Computed values

[r²SCAN] hafnium cobalt boride Hf2Co6B in P4/mmm, neutral Hf_Co defect (13-fold site), pure-element reservoirs, 36-atom supercell: ΔEf = 0.74 eV
[HSE06+D3(BJ)] ZrSSe in Pmn2_1, neutral Vac_Se defect (site 2 of 2), pure-element reservoirs, 24-atom supercell (remark: doubtful: it includes the strain energy of another functional's geometry): ΔEf = 4.19 eV
[r²SCAN] ordered In0.875Al0.125Sb in Amm2, neutral Al_i defect, pure-element reservoirs, 32-atom supercell (remark: doubtful): ΔEf = 2.33 eV
[PET-MAD-S 1.6 (machine-learned potential)] ordered Sn0.125Ge0.75Si0.125 in Cm, neutral Vac_Si defect, pure-element reservoirs, 32-atom supercell: ΔEf = 1.57 eV
[r²SCAN] In3Al3P2As4 in C222, neutral As-on-Al antisite (next to 4 As), 24-atom cell, from the pure elements: ΔEf = 2.82 eV
[r²SCAN] calcium copper nitride Ca2CuN2 in I4/mmm, neutral Cu_i defect, pure-element reservoirs, 25-atom supercell: ΔEf = 1.55 eV
[r²SCAN+SOC] Ba2Sr2Pd intermetallic in P4/mmm, neutral Vac_Pd defect, pure-element reservoirs, 30-atom supercell (remark: doubtful: it includes the strain energy of another functional's geometry): ΔEf = 1.20 eV
[mBEEF] ordered In0.4Ga0.6P0.6Sb0.4 in Cm, neutral Vac_P defect (next to 4 Ga), pure-element reservoirs, 30-atom supercell (remark: doubtful: it includes the strain energy of another functional's geometry): ΔEf = 2.55 eV
[SG4] yttrium ruthenium iridium silicide YRuIrSi2 in I-4m2, neutral Vac_Y defect, pure-element reservoirs, 25-atom supercell (remark: doubtful: it includes the strain energy of another functional's geometry): ΔEf = 5.43 eV
[HSE06] cobalt gold antimonide Co3AuSb12 in R-3, neutral Vac_Sb defect (next to 1 Au, 1 Co and 2 Sb), pure-element reservoirs, 32-atom supercell (remark: doubtful: it includes the strain energy of another functional's geometry): ΔEf = 1.72 eV
[PBEsol] ordered Ga0.5Al0.5P0.25As0.75 in Cm, neutral Vac_Ga defect (site 3 of 3), pure-element reservoirs, 32-atom supercell (remark: doubtful): ΔEf = 3.73 eV
[r²SCAN] ScZr4Ni5Sn5 intermetallic in R3m, neutral Vac_Sn defect (site 3 of 5), pure-element reservoirs, 45-atom supercell: ΔEf = 4.81 eV
[OFR2] Mg3Pd4In2 intermetallic in P-3m1, neutral Pd_In defect, pure-element reservoirs, 36-atom supercell (remark: doubtful: it includes the strain energy of another functional's geometry): ΔEf = 0.62 eV
[r²SCAN] Pb4SnSTe4 in C2/m, neutral Sn_i defect, pure-element reservoirs, 30-atom supercell: ΔEf = 2.58 eV
[MACE-MPA-0+D3(BJ) (machine-learned potential)] indium aluminum arsenide InAl5As6 in C2, neutral Vac_As defect (next to 3 Al and 1 In), pure-element reservoirs, 48-atom supercell: ΔEf = 2.73 eV
[LDA] ordered Cd0.75Zn0.25S0.25Te0.75 in Amm2, neutral Vac_Zn defect, pure-element reservoirs, 32-atom supercell (remark: doubtful: it includes the strain energy of another functional's geometry): ΔEf = 1.68 eV
[HSE06] LaFeAl11 intermetallic in P-1, neutral Vac_Al defect (next to 10 Al), pure-element reservoirs, 26-atom supercell (remark: doubtful: it includes the strain energy of another functional's geometry): ΔEf = 0.07 eV
[HSE06] calcium platinum nickel germanide Ca2Pt4NiGe3 in P-4m2, neutral Vac_Ca defect, pure-element reservoirs, 30-atom supercell (remark: doubtful: it includes the strain energy of another functional's geometry): ΔEf = 3.51 eV
[r²SCAN] ordered Hf0.5Zr0.5S1.5Te0.5 in P-3m1, neutral S_Hf defect, pure-element reservoirs, 36-atom supercell (remark: doubtful: it includes the strain energy of another functional's geometry): ΔEf = 7.33 eV
[HSE06] ordered Mg0.2Cd0.4Zn0.4O in I-4m2, neutral Li_i defect, pure-element reservoirs, 50-atom supercell (remark: doubtful: it includes the strain energy of another functional's geometry): ΔEf = -1.03 eV
[HSE06] LaPd6Bi in P4/mmm, neutral Pd vacancy (next to 4 La and 8 Pd), 32-atom cell, from the pure elements (remark: doubtful: it includes the strain energy of another functional's geometry): ΔEf = 1.54 eV
[MACE-MPA-0 (machine-learned potential)] CuIn in P63/mmc, neutral B interstitial, 24-atom cell, Cu-rich: ΔEf = 1.51 eV
[r²SCAN+D3(BJ)] hafnium vanadium tin sulfide Hf2VSnS8 in P2/m, neutral Va_S defect (next to 1 Hf and 2 V), pure-element reservoirs, 36-atom supercell: ΔEf = 1.07 eV
[r²SCAN] MgHgS2 in I-42d, neutral Hg vacancy, 40-atom cell, from the pure elements: ΔEf = 3.60 eV
[r²SCAN] BaIr intermetallic in P6_3/mmc, neutral Vac_Ir defect (site 2 of 2), in the iridium-rich limit, using a cell of 32 atoms: ΔEf = 1.41 eV
[r²SCAN] ordered Mg0.5Zn1.5LaIn2 in P-4m2, neutral Zn_In defect (site 1 of 3), pure-element reservoirs, 30-atom supercell: ΔEf = 0.30 eV
[r²SCAN] ordered ZrPdCuGa0.5Al0.5 in P-4m2, neutral Pd_Ga defect, pure-element reservoirs, 32-atom supercell: ΔEf = 0.54 eV
[r²SCAN] ordered Ge0.5SiSn0.5C in P6_3mc, neutral Sn_Si defect (3-fold site), pure-element reservoirs, 36-atom supercell: ΔEf = -0.18 eV
[PBEsol] PbCd5S3Se3 in Cm, neutral Vac_S defect (next to 2 Cd and 2 Pb), pure-element reservoirs, 36-atom supercell (remark: doubtful: it includes the strain energy of another functional's geometry): ΔEf = 1.84 eV
[vdW-DF3-opt1] tantalum ruthenium silicide Ta2Ru3Si2 in R3m, neutral Vac_Si defect (11-fold site), pure-element reservoirs, 28-atom supercell: ΔEf = 4.86 eV
[PET-MAD-S 1.6 (machine-learned potential)] Ba2SnGe in P21/m, neutral Ba vacancy (next to 8 Ba, 3 Ge and 4 Sn), 32-atom cell, from the pure elements: ΔEf = 2.44 eV
[MACE-MPA-0+D3(BJ) (machine-learned potential)] ordered W0.5Mo0.5AsBr in P3m1, neutral Mo_W defect, pure-element reservoirs, 24-atom supercell: ΔEf = -0.63 eV